Simulation summary

crystal  symmetry  case  theory  remark  WF [eV]
Co3 Sc1 Si2 (10-10) surface  P6/mmm, no. 191  top layer ScCo, then Si  r2SCAN  -  4.20
Mo4 O3 Zr9 (10-10) surface  P63/mmc, no. 194  top layer 2 Zr, then Zr4Mo  r2SCAN  -  3.17
Ca1 F11 Pd2 (100) surface  I4/mcm, no. 140  top layer F, then 2 F and Pd  r2SCAN  The work function lies outside the usual range, so it may be wrong  9.54
Ni2 Si2 Th1 (001) surface  I4/mmm, no. 139  top layer Th, then Si  r2SCAN  -  2.67